Computed values

Crystal, Symmetry, Functional, Result
AlO2Sc6Zn, Fm-3m, r2SCAN, density 3.95 g/cm³; cohesive energy 5.04 eV/atom; states at Fermi level 0.50 per eV per atom
F4HgPb, P4/mmm, r2SCAN, density 8.57 g/cm³; energy above competing phases -2 meV/atom; cohesive energy 3.22 eV/atom